compound, space group, functional, mean first-shell distance at the Bi site [angstrom]
Bi4Se3Te3, No. 6, PBE+D3(BJ), 3.067
Bi4OSe4Te, No. 8, PBE+D3(BJ), 2.832
BiH2INa2, No. 6, DFT (PBE), 1.862
Bi4SeTe5, No. 8, PBE+D3(BJ), 3.072
Bi4O3S3, No. 5, PBE+D3(BJ), 2.277
BiO3Sc, No. 8, DFT (PBE), 2.372
AgBi2, P21/m, DFT (PBEsol), 3.117